Computed values

Q: What does PET-OMat-S (machine-learned potential) give for Nb substituting for In in Ti2InN [P63/mmc] (1 in 8)?
A: The energy of substitution is 0.58 eV.

Task: estimate the DFT-r2SCAN result for the Sn_Sb defect in TiHfSb [P4/nmm] (on 1 of 8 sublattice sites).
Answer: energy of substitution 0.45 eV

Task: estimate the DFT-PBEsol result for the Pd_Ni defect (next to 3 Al, 1 Cu, 3 Ni and 4 Ti) in Al2CuNi3Ti2 [P3m1] (on 1 of 12 sublattice sites).
Answer: energy of substitution -0.05 eV

Q: What does DFT-r2SCAN give for the Ti_Ta defect in Rh6VTa [P4/mmm] (on 1 of 4 sublattice sites)?
A: The energy of substitution is -0.29 eV.

Q: What does SCAN+rVV10 give for Ca substituting for Lu in LuO2 [C2/m] (1 in 8) (remark: doubtful: it includes the strain energy of another functional's geometry)?
A: The energy of substitution is 3.74 eV.

Task: estimate the DFT-PBEsol result for the Mg_Ta defect in Ta2O5 (tantala) [Cmmm] (on 1 of 8 sublattice sites) (remark: doubtful).
Answer: energy of substitution 7.63 eV

Task: estimate the OFR2 result for the Pt_Au defect in Au2RhSr8 [C2/m] (on 1 of 6 sublattice sites) (remark: doubtful: it includes the strain energy of another functional's geometry).
Answer: energy of substitution -0.31 eV

Q: What does DFT-HSE06 give for the In_Bi defect in BiSnAg4 [F-43m] (on 1 of 4 sublattice sites)?
A: The energy of substitution is -0.14 eV.

Task: estimate the DFT-r2SCAN result for the In_Ga defect in GaIr5Mg2B2 [P4/mbm] (on 1 of 4 sublattice sites).
Answer: energy of substitution 1.35 eV

Task: estimate the OFR2 result for the Ga_Si defect in Zn4Sc3Si2 [P31m] (on 1 of 6 sublattice sites) (remark: doubtful: it includes the strain energy of another functional's geometry).
Answer: energy of substitution 0.02 eV

Q: What does DFT-r2SCAN give for the S_N defect (next to 3 Mo and 3 V) in Mo2VTiN4 [P-6m2] (on 1 of 16 sublattice sites)?
A: The energy of substitution is 1.67 eV.

Task: estimate the DFT (LDA) result for Sb substituting for Bi in BaMn2Bi2 [I4/mmm] (1 in 10) (remark: not the ground state; doubtful: it includes the strain energy of another functional's geometry).
Answer: energy of substitution -0.49 eV